DFT results

formula	symmetry	theory	remark	mixing energy relative to CaTiO3 and CaSnO3 in the I4/mcm structure [meV/atom]
Ca2TiSnO6	I4/m	GGA-PBE	doubtful: the cell and its end members may not have kept one structure	6.153